Computed values

HfAlC2 (space group P4/mmm), neutral aluminum-on-hafnium antisite, 32 atoms per supercell | r2SCAN | average outward breathing displacement of the defect's nearest neighbours -0.020 Å | greatest distance moved by any host atom 0.065 Å
CsLi2YBr6 (space group P1) | HSE06 | lattice parameter a 7.413 Å | lattice parameter b 7.784 Å | lattice parameter c 7.958 Å
RbF2 (space group I4/mmm) | optB88-vdW | DOS near E_F (about ±0.4 eV) 0.880 states/eV per atom
Ti2WTa2C5 (space group R3m), neutral vacancy on the carbon sublattice (next to 3 Ti and 3 W), 40 atoms per supercell, pure elements as reference | r2SCAN+rVV10+SOC (remark: doubtful: it includes the strain energy of another functional's geometry) | defect formation energy 0.37 eV
InGaAlAs3 (space group C2), arsenic-site tin (next to 1 Al, 1 Ga and 2 In), 1 out of 18 | PBEsol | energy of substitution 1.55 eV
Ta3W2Mo (space group Cmmm), Ag substituting for Mo, 25% Ag | r2SCAN | lattice parameter a 4.569 Å | lattice parameter b 13.71 Å | lattice parameter c 6.449 Å | average of the 8 shortest interatomic distances from the doping site 2.847 Å | change in average atomic volume 0.603 %
alpha-thorium chloride (1 0 0) surface, 12.9 Å thin film | r2SCAN+D4 | calculated lowest direct bandgap 4.300 eV
Co7ReFe8 (space group Fd-3m), far configuration | r2SCAN | DOS near E_F (about ±0.4 eV) 0.465 states/eV per atom | spin polarisation in the vicinity of the Fermi level -27.19 % | cell spin magnetic moment 73.57 μ_B | largest single-site spin moment (m_max) 3.145 μ_B
C54 RuAl2 (0 1 0) surface, 12.0 Å thin film | LDA | vacuum work function 4.97 eV
BeGeN2 (space group Pna21), (100) surface, 10.3 Å film | HSE06 | E_vac − E_VBM 6.17 eV
ThIrAl (space group P31m), iridium-site nickel (next to 3 Al and 6 Th), 1 out of 9 | mBEEF (remark: doubtful: it includes the strain energy of another functional's geometry) | energy of substitution 1.13 eV
Ag4AuSnSb2 (space group P-4m2) | r2SCAN+rVV10 | calculated band gap 0.00 eV